1. AuAgY2Ca2Te6 [No. 38], (001) in-plane biaxial strain of +2%: r2SCAN E_strain 5.273 meV per atom, mean in-plane stress σ_∥ (positive = tensile) 1.385 GPa
2. InSc2YN4 [No. 25], (010) in-plane biaxial strain of -2%: SevenNet-0 (machine-learned potential) E_strain 10.67 meV per atom, mean in-plane stress σ_∥ (positive = tensile) -7.034 GPa
3. Au [Fm-3m], -1.5% uniaxial strain along [001]: WC (remark: doubtful: the k-mesh, or the interpolation on it, may be too coarse) E_strain -0.128 meV per atom, uniaxial tensile stress (negative in compression) -0.248 GPa
4. WAg2S4 [No. 121], uniaxial strain ∥ [100]: +1%: r2SCAN+rVV10 E_strain 0.499 meV per atom, uniaxial tensile stress (negative in compression) 0.670 GPa
5. zincblende GaSb, strained +0.75% in shear between [110] and [001]: PBEsol E_strain 0.184 meV per atom, shear stress component 0.277 GPa
6. NiLa2P2 [No. 139], (100) in-plane biaxial strain of -1.5%: CHGNet 0.3.0 (machine-learned potential) E_strain 4.187 meV per atom, mean in-plane stress σ_∥ (positive = tensile) -1.738 GPa
7. SnSi5 [No. 119], uniaxial strain ∥ [110]: +1.2%: r2SCAN E_strain 1.127 meV per atom, uniaxial tensile stress (negative in compression) 1.366 GPa
8. phi-AgIn2 [I4/mcm], -4.5% biaxial strain in the (110) plane: PBEsol (remark: doubtful) E_strain 20.73 meV per atom
9. CaBaAs2 [No. 187], uniaxial strain ∥ [1-100]: +1%: PBEsol E_strain 0.516 meV per atom, uniaxial tensile stress (negative in compression) 0.570 GPa
10. Ni2Ti [No. 63], +2% uniaxial deformation along [010], cell otherwise fixed: SevenNet-0 (machine-learned potential) E_strain 3.939 meV per atom, uniaxial tensile stress (negative in compression) 4.971 GPa
11. IrLiSe2 [No. 166], (11-20) in-plane biaxial strain of +1.5%: r2SCAN E_strain 2.993 meV per atom, mean in-plane stress σ_∥ (positive = tensile) 1.683 GPa
12. Hg2LiBSe4 [No. 82], +3% biaxial strain in (001), no Poisson relaxation: r2SCAN E_strain 13.71 meV per atom, mean in-plane stress σ_∥ (positive = tensile) 2.955 GPa
13. CaNiF6 [R-3], +4.5% uniaxial strain along [1-100]: r2SCAN E_strain 1.774 meV per atom, uniaxial tensile stress (negative in compression) 0.996 GPa
14. SnSi3 [P-4m2], -3% uniaxial strain along [100]: PBEsol E_strain 8.516 meV per atom, uniaxial tensile stress (negative in compression) -3.665 GPa
15. c-In2O3, (111) in-plane biaxial strain of -1.5%: r2SCAN E_strain 4.933 meV per atom, mean in-plane stress σ_∥ (positive = tensile) -4.070 GPa
16. InAlO2 [No. 107], uniaxial strain ∥ [110]: +1%: r2SCAN+D4 E_strain 1.202 meV per atom, uniaxial tensile stress (negative in compression) 2.678 GPa
17. BeZn3Se4 [Pm], +2.4% biaxial strain in the (010) plane, other dimensions held: PBEsol E_strain 11.62 meV per atom, mean in-plane stress σ_∥ (positive = tensile) 3.528 GPa
18. NbAlSr2O6 [No. 225], uniaxial strain ∥ [110]: +1.6%: r2SCAN E_strain 2.722 meV per atom, uniaxial tensile stress (negative in compression) 4.583 GPa
19. CaGaAlSe2S2 [P21], +0.8% biaxial strain in the (010) plane: LDA E_strain 1.151 meV per atom, mean in-plane stress σ_∥ (positive = tensile) 0.963 GPa
20. Be4Te3Se [No. 38], +3% biaxial strain in (010), no Poisson relaxation: PET-MAD-S 1.6+D3(BJ) (machine-learned potential) E_strain 15.57 meV per atom, mean in-plane stress σ_∥ (positive = tensile) 3.579 GPa
21. Co3HoB2 [No. 191], uniaxial strain ∥ [11-20]: +3%: SevenNet-l3i5 (machine-learned potential) E_strain 5.974 meV per atom, uniaxial tensile stress (negative in compression) 5.771 GPa
22. ZrCdAg2S4 [No. 121], (100) in-plane biaxial strain of -1%: r2SCAN E_strain 0.546 meV per atom, mean in-plane stress σ_∥ (positive = tensile) -0.360 GPa
23. HgCd2MgSe4 [No. 121], (001) in-plane biaxial strain of +1.2%: LDA E_strain 1.071 meV per atom, mean in-plane stress σ_∥ (positive = tensile) 0.515 GPa
24. alpha-V2O5 [Pmmn], -1.5% biaxial strain in the (100) plane: LDA (remark: doubtful: it relaxed to a cell whose proportions differ from the given one's by over 8%) E_strain 3.050 meV per atom, mean in-plane stress σ_∥ (positive = tensile) -2.854 GPa
25. ZnAuCsSe2 [No. 67], strained +2.25% in shear between [001] and [100]: r2SCAN E_strain 0.632 meV per atom, shear stress component 0.308 GPa
26. 1T-HfS2, strained +1.2% in shear between [1-100] and [11-20]: PET-OMat-S+D3(BJ) (machine-learned potential) E_strain 0.526 meV per atom, shear stress component 0.654 GPa
27. CuAu-ordered CuInS2 [P-4m2], +1% biaxial strain in the (001) plane: BEEF-vdW E_strain 0.887 meV per atom, mean in-plane stress σ_∥ (positive = tensile) 0.675 GPa
28. Ru2LaSi2N [No. 139], uniaxial strain ∥ [110]: +3%: PET-OMat-S (machine-learned potential) E_strain 7.158 meV per atom, uniaxial tensile stress (negative in compression) 4.748 GPa
29. SiO2 [No. 72], (010) in-plane biaxial strain of -3.6%: r2SCAN E_strain 10.72 meV per atom, mean in-plane stress σ_∥ (positive = tensile) -3.904 GPa
30. B4P3Sb [No. 38], uniaxial strain ∥ [100]: +1.5%: r2SCAN E_strain 2.886 meV per atom, uniaxial tensile stress (negative in compression) 4.743 GPa
31. Al2Mg2S3Te2 [No. 164], (0001) in-plane biaxial strain of -2.4%: rVV10 E_strain 10.10 meV per atom, mean in-plane stress σ_∥ (positive = tensile) -2.841 GPa
32. wurtzite BeO, strained +3.6% in shear between [11-20] and [0001]: PET-OMAD-S (machine-learned potential) E_strain 3.504 meV per atom, shear stress component 4.576 GPa